cubic SrTiO₃, Fe_Sr, atoms exchanged with reservoirs of the pure elements by HSE06 (remark: a hybrid suits this metal reservoir poorly; not checked against measurements) → defect formation enthalpy with the Fermi energy at midgap 4.20 eV, favored charge state for the Fermi level at the gap center 1 e, defect formation energy at the valence band maximum (q = +2) 1.78 eV, defect formation energy at the valence band maximum (q = +1) 2.53 eV, defect formation energy at the valence band maximum (q = 0) 4.59 eV
2H-WS₂, Ge_W, atoms exchanged with reservoirs of the pure elements by r2SCAN+rVV10 with HSE06 band edges (remark: not checked against measurements) → defect formation enthalpy with the Fermi energy at midgap 4.97 eV, favored charge state for the Fermi level at the gap center -1 e
cubic Sc₂O₃, Ga_Sc, 8a site, 6-fold coordinated by O, average neighbour distance 2.12 Å, with elemental reservoirs by rev-vdW-DF2 with HSE06 band edges (remark: a lower state may be missing; not checked against measurements) → defect formation enthalpy with the Fermi energy at midgap 4.82 eV, favored charge state for the Fermi level at the gap center 0.00 e
sinoite (Si₂ON₂), Fe_Si, atoms exchanged with reservoirs of the pure elements by rev-vdW-DF2 with HSE06 band edges (remark: not checked against measurements) → defect formation enthalpy with the Fermi energy at midgap 4.21 eV, favored charge state for the Fermi level at the gap center -1 e
tetragonal SnO, Ruᵢ, atoms exchanged with reservoirs of the pure elements by rev-vdW-DF2 with HSE06 band edges (remark: an unsure finite-size correction; a lower state may be missing; not checked against measurements) → defect formation enthalpy with the Fermi energy at midgap 3.65 eV, favored charge state for the Fermi level at the gap center 0.00 e
tetragonal PbTiO3 (P4mm), Sn on Ti's site, with the pure elements as reservoirs by r2SCAN with HSE06 band edges (remark: not checked against measurements) → defect formation enthalpy with the Fermi energy at midgap 5.05 eV, favored charge state for the Fermi level at the gap center 0.00 e
MgAl2O4 spinel (Fd-3m), Fe on Al's site, with the pure elements as reservoirs by r2SCAN with HSE06 band edges (remark: not checked against measurements) → defect formation enthalpy with the Fermi energy at midgap 4.52 eV, favored charge state for the Fermi level at the gap center 0.00 e
YAl₃N₄ (Cm), Fe_Al, ordered alloy, Wyckoff position 2a, coordinated by 4 N at an average distance of 1.96 Å, chemical potentials referenced to the elemental phases by HSE06 (remark: a hybrid suits this metal reservoir poorly; not checked against measurements) → defect formation enthalpy with the Fermi energy at midgap 2.43 eV, favored charge state for the Fermi level at the gap center 0.00 e, defect formation energy at the valence band maximum (q = +2) 1.99 eV, defect formation energy at the valence band maximum (q = +1) 2.15 eV, defect formation energy at the valence band maximum (q = 0) 2.43 eV, defect formation energy at the valence band maximum (q = -1) 4.74 eV
alpha-AlF₃, Sb_Al, atoms exchanged with reservoirs of the pure elements by HSE06 (remark: not checked against measurements) → defect formation enthalpy with the Fermi energy at midgap 7.82 eV, favored charge state for the Fermi level at the gap center 0.00 e, defect formation energy at the valence band maximum (q = +2) -0.24 eV, defect formation energy at the valence band maximum (q = +1) 3.74 eV, defect formation energy at the valence band maximum (q = 0) 7.82 eV, defect formation energy at the valence band maximum (q = -2) 25.99 eV
InAl₇N₈ (Cm), Cr_Al, chemically ordered alloy, 4b position with a first shell of 4 N at a mean radius of 1.89 Å, each μ fixed at its elemental-phase value by r2SCAN with HSE06 band edges (remark: not checked against measurements) → defect formation enthalpy with the Fermi energy at midgap 2.69 eV, favored charge state for the Fermi level at the gap center 1 e
alpha-BeO, Si_Be, atoms exchanged with reservoirs of the pure elements by HSE06 (remark: not checked against measurements) → defect formation enthalpy with the Fermi energy at midgap 4.36 eV, favored charge state for the Fermi level at the gap center 2 e, defect formation energy at the valence band maximum (q = +2) -5.21 eV, defect formation energy at the valence band maximum (q = 0) 7.50 eV, defect formation energy at the valence band maximum (q = -2) 23.00 eV
A-La₂O₃, vanadium-for-lanthanum substitution, growth conditions chosen to minimise the dopant's formation energy, chemical potentials of -0.01 eV (V) and -1.91 eV (La) referenced to the elements by r2SCAN with HSE06 band edges (remark: not checked against measurements) → defect formation enthalpy with the Fermi energy at midgap 0.84 eV
Si2CN4 (Aea2), interstitial Na, with the pure elements as reservoirs by rev-vdW-DF2 with HSE06 band edges (remark: a lower state may be missing; not checked against measurements) → defect formation enthalpy with the Fermi energy at midgap -0.60 eV, favored charge state for the Fermi level at the gap center 1 e
In₃AlAs₄ (P4̄3m), Clᵢ, ordered alloy, chemical potentials referenced to the elemental phases by r2SCAN+rVV10 with HSE06 band edges (remark: a lower state may be missing; not checked against measurements) → defect formation enthalpy with the Fermi energy at midgap 0.42 eV, favored charge state for the Fermi level at the gap center 1 e
tetragonal rutile SnO₂, Cu_Sn, atoms exchanged with reservoirs of the pure elements by HSE06 (remark: not checked against measurements) → defect formation enthalpy with the Fermi energy at midgap 6.00 eV, favored charge state for the Fermi level at the gap center -1 e, defect formation energy at the valence band maximum (q = +1) 6.45 eV, defect formation energy at the valence band maximum (q = 0) 6.68 eV, defect formation energy at the valence band maximum (q = -1) 7.43 eV, defect formation energy at the valence band maximum (q = -2) 9.82 eV
GeSi3 (P-4m2), Se on Ge's site, an ordered alloy, with the pure elements as reservoirs by HSE06 (remark: not checked against measurements) → defect formation enthalpy with the Fermi energy at midgap 1.30 eV, favored charge state for the Fermi level at the gap center 1 e, defect formation energy at the valence band maximum (q = +2) 0.42 eV, defect formation energy at the valence band maximum (q = +1) 0.84 eV, defect formation energy at the valence band maximum (q = 0) 1.46 eV
rutile TiO2 (P42/mnm), Sc on Ti's site, with the pure elements as reservoirs by r2SCAN with HSE06 band edges (remark: not checked against measurements) → defect formation enthalpy with the Fermi energy at midgap 0.12 eV, favored charge state for the Fermi level at the gap center -1 e
ferroelectric LiTaO3 (R3c), Ga on Li's site, with the pure elements as reservoirs by r2SCAN with HSE06 band edges (remark: not checked against measurements) → defect formation enthalpy with the Fermi energy at midgap 0.15 eV, favored charge state for the Fermi level at the gap center 2 e
zinc-blende BP, Sb_P, atoms exchanged with reservoirs of the pure elements by HSE06 (remark: not checked against measurements) → defect formation enthalpy with the Fermi energy at midgap 2.57 eV, favored charge state for the Fermi level at the gap center 0.00 e, defect formation energy at the valence band maximum (q = 0) 2.57 eV
t-ZrO₂, H_O, atoms exchanged with reservoirs of the pure elements by HSE06 (remark: not checked against measurements) → defect formation enthalpy with the Fermi energy at midgap 2.26 eV, favored charge state for the Fermi level at the gap center 3 e, defect formation energy at the valence band maximum (q = +3) -6.34 eV, defect formation energy at the valence band maximum (q = +1) 0.37 eV, defect formation energy at the valence band maximum (q = -1) 10.60 eV
2H-MoTe2 (P63/mmc), interstitial P, with the pure elements as reservoirs by HSE06 (remark: a lower state may be missing; not checked against measurements) → defect formation enthalpy with the Fermi energy at midgap 0.79 eV, favored charge state for the Fermi level at the gap center 1 e, defect formation energy at the valence band maximum (q = +1) 0.19 eV
Si, Tiᵢ, atoms exchanged with reservoirs of the pure elements by r2SCAN with HSE06 band edges (remark: a lower state may be missing) → defect formation enthalpy with the Fermi energy at midgap 1.08 eV, favored charge state for the Fermi level at the gap center 1 e
rhombohedral Bi₂Te₃ (R3̄m), As_Bi, atoms exchanged with reservoirs of the pure elements by r2SCAN+rVV10 with HSE06 band edges (remark: not checked against measurements) → defect formation enthalpy with the Fermi energy at midgap 0.85 eV, favored charge state for the Fermi level at the gap center 0.00 e
zinc-blende AlP, Clᵢ, atoms exchanged with reservoirs of the pure elements by r2SCAN with HSE06 band edges (remark: a lower state may be missing; not checked against measurements) → defect formation enthalpy with the Fermi energy at midgap 1.72 eV, favored charge state for the Fermi level at the gap center 1 e
zinc-blende GeSi, Ce_Si, atoms exchanged with reservoirs of the pure elements by rev-vdW-DF2 with HSE06 band edges (remark: not converged with the cell's size; not checked against measurements) → defect formation enthalpy with the Fermi energy at midgap 2.06 eV, favored charge state for the Fermi level at the gap center -1 e
alpha-Ga₂O₃ (R3̄c), P_O, atoms exchanged with reservoirs of the pure elements by HSE06 (remark: not checked against measurements) → defect formation enthalpy with the Fermi energy at midgap 4.63 eV, favored charge state for the Fermi level at the gap center 5 e, defect formation energy at the valence band maximum (q = +5) -6.96 eV, defect formation energy at the valence band maximum (q = +4) -4.53 eV, defect formation energy at the valence band maximum (q = +3) -1.97 eV, defect formation energy at the valence band maximum (q = +1) 3.88 eV
rhombohedral BaTiO3 (R3m), B on Ti's site, with the pure elements as reservoirs by HSE06 (remark: a hybrid suits this metal reservoir poorly; not checked against measurements) → defect formation enthalpy with the Fermi energy at midgap 4.31 eV, favored charge state for the Fermi level at the gap center -1 e, defect formation energy at the valence band maximum (q = -1) 6.45 eV
α-quartz GeO2 (P3121), Al on Ge's site, with the pure elements as reservoirs by rev-vdW-DF2 with HSE06 band edges (remark: not checked against measurements) → defect formation enthalpy with the Fermi energy at midgap -1.99 eV, favored charge state for the Fermi level at the gap center -1 e
wurtzite CdSe, Naᵢ, atoms exchanged with reservoirs of the pure elements by rev-vdW-DF2 with HSE06 band edges (remark: a lower state may be missing; not checked against measurements) → defect formation enthalpy with the Fermi energy at midgap -1.32 eV, favored charge state for the Fermi level at the gap center 1 e
cubic BN, Ta_B, atoms exchanged with reservoirs of the pure elements by HSE06 (remark: a hybrid suits this metal reservoir poorly; not checked against measurements) → defect formation enthalpy with the Fermi energy at midgap 10.45 eV, favored charge state for the Fermi level at the gap center 1 e, defect formation energy at the valence band maximum (q = +2) 5.11 eV, defect formation energy at the valence band maximum (q = +1) 7.56 eV, defect formation energy at the valence band maximum (q = 0) 11.49 eV
Ge, Te_Ge, atoms exchanged with reservoirs of the pure elements by HSE06 (remark: an unsure finite-size correction; not checked against measurements) → defect formation enthalpy with the Fermi energy at midgap 1.72 eV, favored charge state for the Fermi level at the gap center 2 e, defect formation energy at the valence band maximum (q = +2) 0.96 eV, defect formation energy at the valence band maximum (q = +1) 1.50 eV
sapphire (Al₂O₃), Znᵢ, atoms exchanged with reservoirs of the pure elements by HSE06 (remark: a lower state may be missing; not checked against measurements) → defect formation enthalpy with the Fermi energy at midgap 5.42 eV, favored charge state for the Fermi level at the gap center 2 e, defect formation energy at the valence band maximum (q = +2) -2.69 eV, defect formation energy at the valence band maximum (q = 0) 10.46 eV, defect formation energy at the valence band maximum (q = -2) 25.60 eV